Simulation summary

hexagonal AgAl in P-6m2 | DFT (PBEsol) | lowest zone-center optical phonon frequency (negative if imaginary) 135.3 cm-1